Crystal & Space group & Method & Result \\
\hline
HfSe$_2$Cl$_2$ & C2/m & r²SCAN+rVV10 & minimum optical vibrational frequency 64 1/cm; highest zone-centre phonon wavenumber with the longitudinal-optical (LO) correction 317 1/cm \\
alpha-ZrNCl & - & r²SCAN+D4 & minimum optical vibrational frequency 82 1/cm; highest zone-centre phonon wavenumber with the longitudinal-optical (LO) correction 722 1/cm; total width of the hyperbolic bands 370 1/cm \\
ordered Sr$_{0.5}$Ca$_{0.5}$S & R$\bar{3}$m & r²SCAN & minimum optical vibrational frequency 130 1/cm; lowest polar phonon frequency 192 1/cm; Reststrahlen band width (Re ε < 0) within 30–330 cm⁻¹ 93 1/cm \\
NiTe$_2$ (nickel telluride) & C2/c & r²SCAN+rVV10 & minimum optical vibrational frequency 63 1/cm; highest zone-centre phonon wavenumber with the longitudinal-optical (LO) correction 268 1/cm \\
LuB$_3$O$_6$ & Ibam & r²SCAN+rVV10 & minimum optical vibrational frequency 57 1/cm; highest zone-centre phonon wavenumber with the longitudinal-optical (LO) correction 1556 1/cm; total width of the hyperbolic bands 721 1/cm; lowest polar phonon frequency 151 1/cm \\
Ba$_2$MgF$_6$ (barium magnesium fluoride) & I4/mmm & r²SCAN+rVV10 & minimum optical vibrational frequency 84 1/cm; highest zone-centre phonon wavenumber with the longitudinal-optical (LO) correction 601 1/cm; total width of the hyperbolic bands 261 1/cm \\
TaWO$_5$I & Cm & r²SCAN+rVV10 & minimum optical vibrational frequency 55 1/cm; highest zone-centre phonon wavenumber with the longitudinal-optical (LO) correction 1026 1/cm; total width of the hyperbolic bands 553 1/cm \\
AlC$_2$N$_3$Te & Pmmn & r²SCAN+rVV10 & minimum optical vibrational frequency 26 1/cm; highest zone-centre phonon wavenumber with the longitudinal-optical (LO) correction 2355 1/cm; total width of the hyperbolic bands 273 1/cm; lowest polar phonon frequency 56 1/cm \\
TlYTe$_2$ (thallium yttrium telluride) & R$\bar{3}$m & r²SCAN+rVV10 & minimum optical vibrational frequency 46 1/cm; highest zone-centre phonon wavenumber with the longitudinal-optical (LO) correction 195 1/cm \\
demicheleite-(I) (BiSI) & Pnma & r²SCAN+rVV10 & minimum optical vibrational frequency 27 1/cm; highest zone-centre phonon wavenumber with the longitudinal-optical (LO) correction 299 1/cm \\
NaOH·2H$_2$O & Cm & r²SCAN+rVV10 & minimum optical vibrational frequency 88 1/cm; highest zone-centre phonon wavenumber with the longitudinal-optical (LO) correction 3768 1/cm; frequency ω for in-phase motion of sodium and its periodic copies 185 1/cm \\
MgBeBr$_4$ (magnesium beryllium bromide) & C2/m & r²SCAN+rVV10 & minimum optical vibrational frequency 43 1/cm; highest zone-centre phonon wavenumber with the longitudinal-optical (LO) correction 560 1/cm; total width of the hyperbolic bands 177 1/cm \\
SiO(SO$_4$) & C2/c & r²SCAN+rVV10 & minimum optical vibrational frequency 67 1/cm; highest zone-centre phonon wavenumber with the longitudinal-optical (LO) correction 1291 1/cm; total width of the hyperbolic bands 468 1/cm; lowest polar phonon frequency 180 1/cm \\
tetragonal TlInSe$_2$ & I4/mcm & r²SCAN+rVV10 & minimum optical vibrational frequency 21 1/cm; highest zone-centre phonon wavenumber with the longitudinal-optical (LO) correction 235 1/cm; frequency ω for in-phase motion of thallium and its periodic copies 43 1/cm \\
SrS$_4$O$_{13}$ & P1 & r²SCAN+rVV10 & minimum optical vibrational frequency 49 1/cm; highest zone-centre phonon wavenumber with the longitudinal-optical (LO) correction 1486 1/cm; total width of the hyperbolic bands 507 1/cm; lowest polar phonon frequency 68 1/cm \\
NaBe$_2$F$_5$ (sodium beryllium fluoride) & P321 & r²SCAN+rVV10 & minimum optical vibrational frequency -11 1/cm; highest zone-centre phonon wavenumber with the longitudinal-optical (LO) correction 1077 1/cm \\